Simulation summary

Calculations on InGeSb in P63mc (on the lattice of InSnSb) with r2SCAN yield a lowest zone-center optical phonon frequency (negative if imaginary) of 27.79 cm⁻¹.
With GFN1-xTB (tight binding), we obtain for ordered In$_{0.2}$Ga$_{0.8}$P$_{0.6}$As$_{0.4}$ in Imm2 a lowest zone-center optical phonon frequency (negative if imaginary) of 55.75 cm⁻¹.
Calculations on CoKSe$_2$ in R3m with r2SCAN yield a lowest zone-center optical phonon frequency (negative if imaginary) of 104.4 cm⁻¹.
With PET-MAD-S 1.6 (machine-learned potential), we obtain for Cd$_2$ZnC$_3$N$_6$ in C2/m (at 16 GPa) a lowest zone-center optical phonon frequency (negative if imaginary) of 66.42 cm⁻¹.
Calculations on TiAlSe in P4/nmm (on the lattice of ZrAlSe) with r2SCAN yield a lowest zone-center optical phonon frequency (negative if imaginary) of 72.02 cm⁻¹.
Calculations on ordered Ti$_{0.5}$Hf$_{0.5}$WN$_2$ in Pmm2 with MACE-MPA-0 (machine-learned potential) yield a lowest zone-center optical phonon frequency (negative if imaginary) of 78.43 cm⁻¹.
Calculations on Ti4RuPd in P4/mmm (-1% biaxial strain in the (001) plane) with HISS yield a lowest zone-center optical phonon frequency (negative if imaginary) of 108.4 cm⁻¹.
Calculations on Co2SbAsO2 in P21 with r2SCAN yield a lowest zone-center optical phonon frequency (negative if imaginary) of 131.3 cm⁻¹.
With PBEsol, we obtain for PtRh$_5$ in P4/mmm (on the lattice of Pd5Pt) a lowest zone-center optical phonon frequency (negative if imaginary) of 77.43 cm⁻¹.
Calculations on Bi3AlTe6 in R3m, rhombohedral with rVV10 yield a lowest zone-center optical phonon frequency (negative if imaginary) of 17.99 cm⁻¹.
With PBEsol, we obtain for Mg4HfAg in P4/mmm a lowest zone-center optical phonon frequency (negative if imaginary) of 60.49 cm⁻¹.
With LDA, we obtain for NaLiAgP in F-43m a lowest zone-center optical phonon frequency (negative if imaginary) of 141.0 cm⁻¹.
With PBEsol, we obtain for Re$_4$Nb in I4/mmm a lowest zone-center optical phonon frequency (negative if imaginary) of 88.29 cm⁻¹.
Calculations on Ti8CuRuRh2 in I4/mmm with r2SCAN yield a lowest zone-center optical phonon frequency (negative if imaginary) of 117.2 cm⁻¹.
With r2SCAN, we obtain for ZrCu$_2$Na$_2$Te$_4$ in C2/m a lowest zone-center optical phonon frequency (negative if imaginary) of 27.99 cm⁻¹.
Calculations on In$_2$Au$_2$Sb in P-3m1 with HSE06 yield a lowest zone-center optical phonon frequency (negative if imaginary) of 49.04 cm⁻¹.
With MACE-MPA-0 (machine-learned potential), we obtain for Cu$_3$SrO$_4$ in Cmmm (-1% uniaxial strain along [010]) a lowest zone-center optical phonon frequency (negative if imaginary) of 87.45 cm⁻¹.
Calculations on YMg$_5$ in Cmmm (+1.2% shear strain between [001] and [100]) with PBEsol yield a lowest zone-center optical phonon frequency (negative if imaginary) of 140.2 cm⁻¹.
Calculations on NbCa$_5$O$_6$ in C2/m (-1.2% uniaxial strain along [100]) with PET-OMat-S (machine-learned potential) yield a lowest zone-center optical phonon frequency (negative if imaginary) of 152.4 cm⁻¹.
Calculations on CuAuF$_6$ in R-3 with r2SCAN yield a lowest zone-center optical phonon frequency (negative if imaginary) of 78.79 cm⁻¹.
With HSE06, we obtain for ω-Nb a lowest zone-center optical phonon frequency (negative if imaginary) of -163.7 cm⁻¹.
Calculations on SnPd$_2$Li in Fm-3m with LDA yield a lowest zone-center optical phonon frequency (negative if imaginary) of 122.7 cm⁻¹.
With PBEsol+D3(BJ), we obtain for In$_3$Ca in Pm-3m a lowest zone-center optical phonon frequency (negative if imaginary) of 85.12 cm⁻¹.
With r2SCAN, we obtain for Al$_5$PtRu$_4$ in P4/mmm a lowest zone-center optical phonon frequency (negative if imaginary) of 69.73 cm⁻¹.